Task: estimate the optB86b-vdW on r²SCAN geometries result for Cd substituting for C (Cd$_{C}$) in tantalum hemicarbide (Ta$_{2}$C) [P-3m1] (remark: not checked against measurements).
Answer: solution energy of Cd relative to bulk Cd and diamond 9.26 eV

Task: estimate the r²SCAN result for an extra Zn atom in amorphous GeO2 (charge +2, Fermi level at mid-gap, mean over cells' lowest sites) (remark: not checked against measurements; a learned potential made the glass).
Answer: solution energy referenced to bulk Zn -0.78 eV and solution energy relative to an isolated Zn atom -2.25 eV

Q: What does HSE06 on r²SCAN geometries give for H-free amorphous silicon oxycarbide (9% C) with one extra Rh atom (q = -1, midgap Fermi level, mean over the most stable site in each supercell) (remark: not checked against measurements; the glass is a bond-switching model)?
A: The solution energy relative to an isolated Rh atom is -1.47 eV.

Q: What does RPBE on r²SCAN geometries give for Na substituting for Rh (Na$_{Rh}$) in rhodium silicide (RhSi) [Pnma] (chemical potentials bounded by the elemental phases or spontaneous vacancy formation, competing compounds not considered) (remark: not checked against measurements)?
A: The defect formation energy of dissolved Na, Rh-rich chemical potentials, bulk Na reference is 3.60 eV and the defect formation energy of dissolved Na, Si-rich chemical potentials, bulk Na reference is 2.02 eV.

Task: estimate the RPBE on r²SCAN geometries result for Ta on Ti's site in TiSi2 [Cmcm] (rich limits set by the pure elements or spontaneous vacancies, ignoring other compounds) (remark: not checked against measurements).
Answer: defect formation energy of dissolved Ta, Ti-rich chemical potentials, bulk Ta reference 0.49 eV and defect formation energy of dissolved Ta, Si-rich chemical potentials, bulk Ta reference -0.89 eV

Q: What does r²SCAN+rVV10 on r²SCAN geometries give for an extra Ga atom in amorphous La2O3 (charge +1, Fermi level at mid-gap, mean over cells' lowest sites) (remark: not checked against measurements; a learned potential made the glass; the glass settled further in some cells; charge or spin leaves the guest in some cells)?
A: The solution energy referenced to bulk Ga is -0.20 eV and the solution energy relative to an isolated Ga atom is -3.23 eV.

Q: What does PBEsol on r²SCAN geometries give for Ni substituting for C (Ni$_{C}$) in vanadium aluminum carbide (V$_{2}$AlC) [P6$_{3}$/mmc] (remark: not checked against measurements)?
A: The solution energy of Ni relative to bulk Ni and diamond is 4.74 eV.

Task: estimate the PBEsol on rescaled r²SCAN geometries result for the V_Ti–B complex in Ti$_{2}$AlN [P6$_{3}$/mmc] (B next to 4 Al and 5 Ti, one Al atom moved from its own site to a site of Ti, including the vacancy's formation, B taken from α-rhombohedral B, removed Ti referred to the pure element) (remark: not checked against measurements).
Answer: solution energy without ZPE correction 4.17 eV

Task: estimate the PBEsol on r²SCAN geometries result for Cu substituting for Al (Cu$_{Al}$) in purple gold (AuAl$_{2}$) [Fm-3m] (chemical potentials bounded by the elemental phases or spontaneous vacancy formation, competing compounds not considered) (remark: not checked against measurements).
Answer: defect formation energy of dissolved Cu, Au-rich chemical potentials, bulk Cu reference 0.32 eV and defect formation energy of dissolved Cu, Al-rich chemical potentials, bulk Cu reference 1.00 eV

Task: estimate the PBE0-D3(BJ) on r²SCAN+rVV10 geometries result for one He atom in glassy LaAlO$_{3}$ (at one cell's lowest site, centred 2.56 Å from the nearest atom of the undisturbed glass, closest contacts He to O 2.62 Å and He to O 2.62 Å) (remark: not checked against measurements; a learned potential made the glass).
Answer: solution energy (relative to the free gas, negative if bound) 0.17 eV

Q: What does PBEsol on r²SCAN geometries give for nickel interstitial in amorphous SnO$_{2}$ (q = +3, midgap Fermi level, mean over the most stable site in each supercell) (remark: not checked against measurements; a learned potential made the glass)?
A: The solution energy referenced to bulk Ni is -2.71 eV and the solution energy relative to an isolated Ni atom is -8.17 eV.

Q: What does PBEsol on r²SCAN geometries give for Ta substituting for Nb (Ta$_{Nb}$) in niobium disilicide (NbSi$_{2}$) [P6$_{2}$22] (remark: not checked against measurements)?
A: The Ta impurity formation energy, referenced to bulk Ta and bulk Nb is 0.22 eV.

Task: estimate the r²SCAN result for Ga on B's site in ZrB2 [P6/mmm] (rich limits set by the pure elements or spontaneous vacancies, ignoring other compounds) (remark: not checked against measurements; may not be converged with the cell's size).
Answer: defect formation energy of dissolved Ga, Zr-rich chemical potentials, bulk Ga reference 1.20 eV and defect formation energy of dissolved Ga, B-rich chemical potentials, bulk Ga reference 2.80 eV

Task: estimate the PBEsol on r²SCAN geometries result for Si on Al's site in RhAl [Pm-3m] (remark: not checked against measurements).
Answer: Si impurity formation energy, referenced to bulk Si and bulk Al 0.80 eV

Task: estimate the PBEsol on r²SCAN geometries result for La substituting for Si (La$_{Si}$) in iridium monosilicide (IrSi) [Pnma] (remark: not checked against measurements; may not be converged with the cell's size).
Answer: La impurity formation energy, referenced to bulk La and bulk Si 3.24 eV

Task: estimate the r²SCAN result for F trapped at a vacancy of Ru in RuTi [Pm-3m] (F next to 1 Ru and 4 Ti, including the vacancy's formation, F taken from HF with release of H2, removed Ru referred to the pure element) (remark: not checked against measurements).
Answer: solution energy without ZPE correction 2.76 eV and ZPE-corrected solution energy 2.70 eV

Q: What does PBE0-D3(BJ) on r²SCAN+rVV10 geometries give for one HCl molecule in glassy GeS$_{2}$ (min.-energy site, 1 cell, d(center–nearest atom) = 3.56 Å in pristine glass, min. contact d(H···S) = 2.33 Å) (remark: not checked against measurements; a learned potential made the glass; for the intact gas, which may also react with the glass)?
A: The solution energy (relative to the free gas, negative if bound) is -0.46 eV.

Task: estimate the PBEsol on r²SCAN geometries result for Re on Co's site in CoSi2 [Fm-3m] (rich limits set by the pure elements or spontaneous vacancies, ignoring other compounds) (remark: not checked against measurements).
Answer: defect formation energy of dissolved Re, Co-rich chemical potentials, bulk Re reference 2.61 eV and defect formation energy of dissolved Re, Si-rich chemical potentials, bulk Re reference 0.87 eV

Q: What does r²SCAN give for boron trapped by the vanadium vacancy in vanadium disilicide (VSi$_{2}$) [P6$_{2}$22] (B coordinated by 4 Si and 3 V, vacancy formation energy included, B referenced to α-rhombohedral boron and removed V to elemental V) (remark: not checked against measurements)?
A: The solution energy without ZPE correction is 4.16 eV.

Task: estimate the r²SCAN result for Ca substituting for Sc (Ca$_{Sc}$) in scandium trialuminide (Al$_{3}$Sc) [Pm-3m] (remark: not checked against measurements).
Answer: Ca impurity formation energy, referenced to bulk Ca and bulk Sc 1.46 eV

Q: What does PBEsol on r²SCAN geometries give for La substituting for Nb (La$_{Nb}$) in diniobium nitride (Nb$_{2}$N) [P-31m] (remark: not checked against measurements)?
A: The La impurity formation energy, referenced to bulk La and bulk Nb is 2.71 eV.

Q: What does optB86b-vdW on r²SCAN geometries give for Al substituting for Ta (Al$_{Ta}$) in tantalum mononitride (TaN) [P-62m] (most favorable crystallographically distinct site, rich conditions limited only by the pure elements or spontaneous vacancies, no other intermetallics or compounds included) (remark: not checked against measurements; may not be converged with the cell's size)?
A: The defect formation energy of dissolved Al, Ta-rich chemical potentials, bulk Al reference is 1.31 eV and the defect formation energy of dissolved Al, N-rich chemical potentials, bulk Al reference is -1.38 eV.

Task: estimate the DD-PBE0 on r²SCAN geometries result for germanium interstitial in amorphous AlN (charge state q = 0, lowest-energy site per supercell, averaged over supercells) (remark: not checked against measurements; a learned potential made the glass).
Answer: solution energy relative to an isolated Ge atom -1.59 eV

Task: estimate the PBEsol on r²SCAN geometries result for Hf substituting for Al (Hf$_{Al}$) in Ru$_{2}$Al$_{3}$ [I4/mmm] (lowest-energy inequivalent site) (remark: not checked against measurements).
Answer: Hf impurity formation energy, referenced to bulk Hf and bulk Al -0.36 eV